With DFT (r2SCAN), we obtain for an O atom (bonded to 4 Zn; 2.35 Å from the defect) at an O vacancy (charge +2; the missing O was bonded to 4 Zn; nearest metals Zn at 2.0 Å, Zn at 2.4 Å, Zn at 2.4 Å, Zn at 2.5 Å and Zn at 3.2 Å) in amorphous In-Zn oxide (In:Zn = 1:5) (remark: such values missed their lab check; a learned potential made the glass; includes a lasting rearrangement of the glass; the sign means little, as η is near 1) a C_Q(¹⁷O) of -2.81 MHz and a ηQ of 0.91.

Calculations on gaseous [LiI]2 (name: lithium iodide dimer) with binary-encounter-Bethe (BEB) theory on Hartree-Fock orbitals with an ωB97M-V threshold (remark: not checked against measurements) yield a 70 eV total electron ionisation (EI) cross-section of 14.1 Å², a 100 eV total electron ionisation (EI) cross-section of 12.6 Å², a 200 eV total electron ionisation (EI) cross-section of 8.93 Å², a 500 eV total electron ionisation (EI) cross-section of 4.83 Å² and a 1000 eV total electron ionisation (EI) cross-section of 2.83 Å².

With DFT (r2SCAN), we obtain for an In atom (bonded to 5 O; to 6 O without the defect; 2.55 Å from the defect) at interstitial H (charge -1; as a hydroxyl; nearest metals In at 2.6 Å, In at 2.6 Å, In at 2.8 Å, In at 2.9 Å and In at 3.0 Å) in non-crystalline In–Ga–Zn oxide with [In]:[Ga]:[Zn] = 10:1:1 (remark: not checked against measurements; a learned potential made the glass; it may ionize in a larger cell; metals trap two of the electrons, and in HSE06 such forms are almost never as stable as charge +1; includes a lasting rearrangement of the glass; without the cell's charged background, about 0.2 eV higher per unit of positive charge; with the core hole its sign may differ) an initial-state indium 1s core-electron binding energy minus its mean value in the film without defects of 0.25 eV and an initial-state In 1s core-level shift (CLS) from the same atom's binding energy in the pristine structure of -0.02 eV.

Calculations on gaseous AlHEt2 (name: diethylhydridoaluminium) with ωB97M-V without VV10//ωB97X-D3(BJ) yield a μ of 0.67 D.

With HSE06 (relaxed in HSE06), we obtain for N on O's site in amorphous In-Ga-Zn oxide (In:Ga:Zn = 1:1:4) (at an O site originally bonded to Zn at 1.91 Å, Zn at 1.95 Å, Zn at 1.96 Å, In at 2.18 Å, Fermi level at the conduction band minimum, against ½N2 and ½O2) (remark: a learned potential made the glass; not checked against measurements, and a related check on crystals missed; one site in one model) an E_f (q = +1) of 6.03 eV, an E_f (q = 0) of 4.92 eV and an E_f (q = -1) of 4.35 eV.

Calculations on the reaction Ir(C2H4)2Cp(g) + 49/4 O2(g) → Ir(s) + 9 CO2(g) + 13/2 H2O(g) with optB88-vdW//rev-vdW-DF2 (remark: this method missed its lab check, putting depositions too far uphill) yield an electronic energy of reaction of -52.34 eV, a reaction free energy at 200 °C with each gas at 1 bar of -53.20 eV, a reaction free energy at 300 °C with each gas at 1 bar of -53.46 eV and a reaction free energy at 400 °C with each gas at 1 bar of -53.72 eV.

With optB88-vdW//rev-vdW-DF2, we obtain for the reaction ZrCl2* → ZrCl* + Cl* on Si-terminated ZrSi2(021) (axes c < a < b) (remark: the same calculation in rev-vdW-DF2 missed its lab check; the barrier may be too low, as DFT didn't follow the whole path) an activation energy (Ea) relative to the adsorbed reactant state of 0.85 eV.

With DFT (r2SCAN), we obtain for an O atom (bonded to 2 Ga and 2 Zn at 1.89 to 2.10 Å) in low-density amorphous InGaZnO4 (5.24 g/cm³) (sample 2, generated by quenching, no defect introduced) (remark: such values missed their lab check; a learned potential made the glass) a C_Q(¹⁷O) of -3.02 MHz and a ηQ of 0.79.